Computed values

Crystal  Theory  Remark  Result
H-transfer step from adsorbed CH3CHO to the Ru(10-15) surface, CH3CHO* → CH3CO* + H*  rev-vdW-DF2  this method missed its lab check  barrier height from the adsorbed reactant to the transition state 0.15 eV; apparent activation energy relative to the gas-phase reactant -1.62 eV
H-transfer step from adsorbed CH3C(O)2CHC(CH2)O to the Mo(111) surface, CH3C(O)2CHC(CH2)O* → CH3C(O)2CC(CH2)O* + H*  optB88-vdW//rev-vdW-DF2  the same calculation in rev-vdW-DF2 missed its lab check  barrier height from the adsorbed reactant to the transition state 0.99 eV